Calculated properties

rev-vdW-DF2 gives N2 on the bare platinum (111) surface (coverage 0.94 per nm², intact) a shortest bond from adsorbate N to surface Pt of 1.96 Å.